When HF2⁻ attack on a Si(OH)3-OSi(OH)3 cluster representing SiO2 with Si–O bond rupture in aqueous medium (no further explicit waters, etchant at 1 mol/L, associative path) is calculated with r2SCAN-D4/SMD//B3LYP-D4 (remark: this method missed its lab check; with so few waters the separated reactants lie too high, so the etchant seems too reactive), the ΔG(separated reactants → reactant complex) at 25 °C is -29.9 kJ mol⁻¹, the G_rel of the 1st TS (forming Si–F bond, 25 °C, zero at separated reactants) is 12.9 kJ mol⁻¹, the ΔG(separated reactants → intermediate adduct) at 25 °C is -5.1 kJ mol⁻¹, the free-energy change from the separated reactants to the second transition state (Si–O bond scission accompanied by hydrogen transfer) at 25 °C is 16.1 kJ mol⁻¹ and the ΔG(separated reactants → product complex) at 25 °C is -15.0 kJ mol⁻¹.
We ran r2SCAN-D4/SMD//B3LYP-D4 on the reaction in water in which peracetic acid oxidizes the Si–Si bond of SiH2(OH)–SiH3 (a molecular model of silicon) (3 further explicit waters, etchant at 1 mol/L, multistep oxidation) (remark: this method missed its lab check) and found that its ΔG(separated reactants → reactant complex) at 25 °C is 16.4 kJ mol⁻¹, its ΔG(separated reactants → intermediate adduct) at 25 °C is 54.1 kJ mol⁻¹, its G_rel of TS2 (Si–O formation, Si–Si and O–O scission, 25 °C, zero at isolated reactants) is 44.1 kJ mol⁻¹ and its ΔG(separated reactants → product complex) at 25 °C is -510.0 kJ mol⁻¹.
When Al-O bond breaking by acid hydrolysis (H3O⁺, aqueous) in the Al(OH)2(H2O)-OAl(OH)2(H2O) cluster model of Al2O3 (3 further explicit waters, etchant at 1 mol/L, hydrolysis) is calculated with DLPNO-CCSD(T)/CBS//B3LYP-D4 plus ωB97M-V/SMD solvation (remark: this method missed its lab check; includes the metal's uptake of water; the metal may hold too few waters; forms with a further bridge, which can be much lower, were left out), the ΔG(separated reactants → reactant complex) at 25 °C is -41.9 kJ mol⁻¹, the Gibbs free energy of activation for Al–O bond cleavage at 25 °C relative to the separated reactants is 16.5 kJ mol⁻¹ and the ΔG(separated reactants → product complex) at 25 °C is -1.2 kJ mol⁻¹.
When the oxidation of the Ge–Si bond in SiGe (modeled by the cluster GeH2(SiH3)-SiH3) by H2O2 combined with NH3 in aqueous solution (3 further explicit waters, etchant at 1 mol/L, its parts already together, multistep oxidation) is calculated with r2SCAN-D4/SMD//B3LYP-D4 (remark: this method missed its lab check), the ΔG(separated reactants → reactant complex) at 25 °C is 29.3 kJ mol⁻¹, the G_rel of the 1st TS (forming Si–O bond, 25 °C, zero at separated reactants) is 52.9 kJ mol⁻¹, the ΔG(IM1) vs. separated reactants (bond intact, 25 °C) is 42.3 kJ mol⁻¹, the ΔG‡(TS2) with respect to the separated reactants for Ge–Si bond scission at 25 °C is 65.7 kJ mol⁻¹, the second-intermediate free energy ΔG measured from the separate reactants at 25 °C (bond ruptured, nothing bound in its place) is 51.8 kJ mol⁻¹ and the ΔG(separated reactants → product complex) at 25 °C is -388.4 kJ mol⁻¹.
We ran DLPNO-CCSD(T)/CBS//B3LYP-D4 plus ωB97M-V/SMD solvation on the aqueous cleavage of the Si-N bond of SiF3-N(SiH3)2 (a cluster model of silicon nitride) by HCl (3 further explicit waters, etchant at 1 mol/L, its parts already together, associative path) (remark: this method missed its lab check) and found that its ΔG(separated reactants → reactant complex) at 25 °C is 32.7 kJ mol⁻¹, its G_rel of the 1st TS (forming Si–O bond, 25 °C, zero at separated reactants) is 52.9 kJ mol⁻¹, its Gibbs energy change from the separated reactants to the first intermediate (adduct) at 25 °C is 43.3 kJ mol⁻¹, its G_rel of the 2nd TS (H transfer, 25 °C, reference: reactants at infinite separation) is 55.1 kJ mol⁻¹, its second-intermediate free energy referenced to the free reactants (adduct, 25 °C) is 51.2 kJ mol⁻¹ and its free energy of the H-transfer transition state TS3 relative to the isolated reactants at 25 °C is 60.5 kJ mol⁻¹.
When Sn(OH)3–OSn(OH)3 + H2O (aqueous Sn–O cleavage assisted by NH3, SnO2 cluster model) (3 further explicit waters, etchant at 1 mol/L, hydrolysis) is calculated with ωB97M-V/SMD//B3LYP-D4 (remark: this method missed its lab check; includes the metal's uptake of water; the metal may hold too few waters; forms with a further bridge, which can be much lower, were left out), the ΔG(separated reactants → reactant complex) at 25 °C is -99.9 kJ mol⁻¹, the Gibbs free energy of activation for Sn–O bond cleavage at 25 °C relative to the separated reactants is -58.7 kJ mol⁻¹ and the ΔG(separated reactants → product complex) at 25 °C is -61.6 kJ mol⁻¹.
When the aqueous cleavage of the Si-C bond of Si(OH)3-CH2OH (a cluster model of a low-k film, as made or after a plasma) by HF (3 further explicit waters, etchant at 1 mol/L, associative path) is calculated with r2SCAN-D4/SMD//B3LYP-D4 (remark: this method missed its lab check), the ΔG(separated reactants → reactant complex) at 25 °C is 7.8 kJ mol⁻¹, the free energy of TS1 with respect to the isolated reactants at 25 °C (Si–F formation with 3 H transfers) is 49.9 kJ mol⁻¹, the ΔG(separated reactants → intermediate adduct) at 25 °C is 14.2 kJ mol⁻¹, the Gibbs energy at 25 °C of the second activated complex (Si–C bond scission and 4 hydrogen transfers) taking the separated reactants as zero is 131.5 kJ mol⁻¹ and the ΔG(separated reactants → product complex) at 25 °C is -122.8 kJ mol⁻¹.
We ran LC-ωPBE-D3(BJ)/SMD//B3LYP-D4 on the aqueous cleavage of the In-As bond of In(OH)2(H2O)-AsH2 (a cluster model of InAs) by OH⁻ (3 further explicit waters, etchant at 1 mol/L, hydrolysis) (remark: this method missed its lab check; includes the metal's uptake of water; the metal may hold too few waters) and found that its ΔG(separated reactants → reactant complex) at 25 °C is -32.7 kJ mol⁻¹, its Gibbs energy of the intermediate relative to the separated reactants (with the bond broken and no new group other than water on the metal, 25 °C) is 65.0 kJ/mol, its G_rel of the 2nd TS (H transfer, 25 °C, reference: reactants at infinite separation) is 75.0 kJ mol⁻¹ and its ΔG(separated reactants → product complex) at 25 °C is 7.0 kJ mol⁻¹.